Computed values

At the r²SCAN+rVV10 level, Bi3 Br3 Ca1 O4 (space group I4mm, No. 107) shows a nearest-neighbour bond length d(Bi–O) of 2.19 Å, a nearest-neighbour bond length d(Ca–O) of 2.35 Å, a nearest-neighbour bond length d(Bi–Br) of 3.10 Å and a nearest-neighbour bond length d(Ca–Br) of 3.16 Å.

At the r²SCAN level, Co2 In1 La1 (space group Pmma, No. 51) shows a smallest cobalt–cobalt separation d_min of 2.44 Å, a nearest-neighbour bond length d(La–Co) of 2.77 Å and a nearest-neighbour bond length d(Co–In) of 2.78 Å.

At the r²SCAN level, Ag15 Ba2 Ga2 (space group R-3m, No. 166) shows a smallest gallium–gallium separation d_min of 2.55 Å, a smallest silver–silver separation d_min of 2.80 Å and a nearest-neighbour bond length d(Ba–Ag) of 3.44 Å.

According to r²SCAN, lanthanum sulfofluoride (LaSF) (space group P63/mmc, No. 194) has a nearest-neighbour bond length d(La–F) of 2.41 Å and a nearest-neighbour bond length d(La–S) of 3.10 Å.

At the r²SCAN+U level, Cr3 Na3 O8 Ti1 (space group R-3m, No. 166) shows a nearest-neighbour bond length d(Ti–O) of 1.96 Å, a nearest-neighbour bond length d(Cr–O) of 2.01 Å and a nearest-neighbour bond length d(Na–O) of 2.37 Å.

At the r²SCAN level, Bi1 C4 Ti6 (space group Cmcm, No. 63) shows a nearest-neighbour bond length d(Ti–C) of 2.05 Å and a nearest-neighbour bond length d(Ti–Bi) of 2.75 Å.

According to r²SCAN+U, ZnCoPuO6 (space group P-31c) has a nearest-neighbour bond length d(Co–O) of 1.91 Å, a nearest-neighbour bond length d(Pu–O) of 2.01 Å and a nearest-neighbour bond length d(Zn–O) of 2.11 Å.

According to r²SCAN+rVV10, Au1 Bi4 Rh1 (space group C2/c, No. 15) has a nearest-neighbour bond length d(Rh–Bi) of 2.78 Å and a nearest-neighbour bond length d(Au–Bi) of 2.94 Å.